Computed values

- tetragonal CuSrAsF [P4/nmm]: r2SCAN+rVV10 K_0 71 GPa
- tetragonal Cu₂SCl [P4̄m2]: DFT-r2SCAN K_0 63 GPa
- orthorhombic InSbO₃ [Pnma]: r2SCAN+rVV10 K_0 130 GPa
- orthorhombic LaSiN₂H [Pca2₁]: DFT-PBEsol K_0 135 GPa
- cubic PaFrO₃ [Pm3̄m]: DFT-r2SCAN K_0 141 GPa
- hexagonal Sc₃N₂S [P6₃/mmc]: DFT-r2SCAN K_0 166 GPa
- monoclinic (NO)F·4HF [Cc]: r2SCAN+rVV10 K_0 19 GPa
- tetragonal NbZrTe [P4/nmm]: r2SCAN+D4 K_0 52 GPa
- hexagonal Zr₄B₆S [P6₃/mmc]: DFT-PBEsol K_0 227 GPa
- Mg13Se7S6 [R-3]: DFT-PBEsol K_0 70 GPa
- tetragonal WHfTe [P4/nmm]: r2SCAN+rVV10 K_0 75 GPa
- K2MgSb [P4/nmm]: DFT-r2SCAN K_0 10 GPa